When InCu$_2$(001) surface (Cmcm, no. 63) (8.5 Å thick) is calculated with MACE-MPA-0 (machine-learned potential), the surface energy is 0.8 J/m2.
We ran DFT-r2SCAN on the (010) surface of MgCd2STe2 (Cm) (8.8 Å film) and found that its surface energy is 0.3 J/m2.
We ran DFT-r2SCAN on the (001) surface of PtAu5Cu6 (Immm) (5.9 Å film) and found that its surface energy is 1.4 J/m2.
When Ni$_3$B(100) surface (I$\bar{4}$, no. 82) (8.3 Å thick) is calculated with SevenNet-0 (machine-learned potential), the surface energy is 2.0 J/m2.
We ran r²SCAN+rVV10 on Zn$_2$Fe(001) surface (Cmcm, no. 63) (6.3 Å thick) (remark: doubtful: it includes the strain energy of another functional's geometry) and found that its surface energy is 1.6 J/m2.
We ran HSE03 on NaCl-type CeO(001) surface (12.3 Å thick) (remark: doubtful: it includes the strain energy of another functional's geometry) and found that its surface energy is 1.1 J/m2.
We ran DFT-r2SCAN on SnRhY$_2$(010) surface (P2$_1$/m, no. 11) (3.9 Å thick) and found that its surface energy is 1.2 J/m2.
We ran DFT-HSE06 on the (110) surface of K2Pd3Se4 (Fmmm) (10.9 Å film) (remark: doubtful: it includes the strain energy of another functional's geometry) and found that its surface energy is 0.8 J/m2.
We ran PBEsol+D3(BJ) on the (110) surface of MgZnTe2 (I-42d) (15.5 Å film) (remark: doubtful: it includes the strain energy of another functional's geometry) and found that its surface energy is 0.6 J/m2.
When Ni$_8$N(111) surface (Fm$\bar{3}$m, no. 225) (8.2 Å thick) is calculated with MACE-MPA-0 (machine-learned potential), the surface energy is 2.4 J/m2.
We ran DFT-r2SCAN on MgBa$_5$(110) surface (P4/mmm, no. 123) (9.2 Å thick) and found that its surface energy is 0.3 J/m2.
When Zr$_2$Mg(10$\bar{1}$1) surface (C2/m, no. 12) (5.5 Å thick) is calculated with SevenNet-l3i5 (machine-learned potential) (remark: doubtful), the surface energy is 0.8 J/m2.
We ran r²SCAN+D3(BJ)+SOC on the (100) surface of SrCaSb (I4/mmm) (4.8 Å film) (remark: doubtful: it includes the strain energy of another functional's geometry) and found that its surface energy is 0.7 J/m2.
When the (10-10) surface of La4AuAg2Ga (R-3m) (4.6 Å film) is calculated with DFT-HSE06 (remark: doubtful: it includes the strain energy of another functional's geometry), the surface energy is 0.9 J/m2.
We ran PET-OMat-S (machine-learned potential) on the (100) surface of Ti2RuNiGe2 (Pmn21) (5.7 Å film) (remark: doubtful: the cells may differ in a second way, such as a distortion that only some of them made, so their differences needn't come from the stated change) and found that its surface energy is 1.9 J/m2.
When Ag$_8$Rh(110) surface (I4/mmm, no. 139) (12.0 Å thick) is calculated with DFT-r2SCAN, the surface energy is 1.0 J/m2.
We ran r²SCAN+D3(BJ)-ATM on Nb$_3$TaTi$_2$(010) surface (P$\bar{1}$, no. 2) (10.7 Å thick) and found that its surface energy is 2.6 J/m2.
When B$_4$CO$_4$(110) surface (I$\bar{4}$, no. 82) (4.0 Å thick) is calculated with r²SCAN+D4, the surface energy is 0.6 J/m2.
When AlAu(0001) surface (P6$_3$/mcm, no. 193) (7.1 Å thick) is calculated with DFT-PBEsol, the surface energy is 1.1 J/m2.
When the (010) surface of V5Cu (Cmmm) (18.0 Å film) is calculated with DFT-r2SCAN, the surface energy is 3.1 J/m2.
We ran SG4 on the (100) surface of AgCuNiSn (Ama2) (8.7 Å film) (remark: doubtful: it includes the strain energy of another functional's geometry) and found that its surface energy is 1.2 J/m2.
We ran DFT-HSE06 on FeY$_2$C$_2$(001) surface (C2/m, no. 12) (16.9 Å thick) (remark: doubtful: it includes the strain energy of another functional's geometry) and found that its surface energy is 1.9 J/m2.
When CsPSSe$_2$(110) surface (Immm, no. 71) (22.7 Å thick) is calculated with DFT-PBEsol, the surface energy is 0.1 J/m2.
When InAg$_3$Ca(100) surface (I4mm, no. 107) (10.3 Å thick) is calculated with DFT-HSE06 (remark: doubtful: it includes the strain energy of another functional's geometry), the surface energy is 0.7 J/m2.